Calculations on ordered Ga1.5Al0.5O3 [P-1] with DFT-r2SCAN yield an electron–LO-phonon coupling constant α_e of 1.37, a polaron binding energy for electrons of 109 meV, an electron polaron effective mass of 0.39 mₑ and a mean energy of the longitudinal polar phonons of 78 meV. With DFT-r2SCAN, we obtain for SrP2O6 [P21/c] an electron–LO-phonon coupling constant α_e of 3.19, a polaron binding energy for electrons of 169 meV, an electron polaron effective mass of 1.0 mₑ, a hole Fröhlich parameter α_h of 13.3 and a mean energy of the longitudinal polar phonons of 51 meV.